* GeBi₂Se₂Te₂, isolated sheet: PBE (remark: doubtful) EA 5.34 eV
* ZrSe2, sheet: optB88-vdW EA 5.31 eV
* Pb₂Si₄As₃P₃, isolated sheet, at the lattice parameters of Si₄Ge₂As₃P₃: LDA (remark: doubtful) EA 4.18 eV
* SnSiS2Se2, sheet, +6% biaxial strain in its plane: PBEsol (remark: doubtful) EA 6.19 eV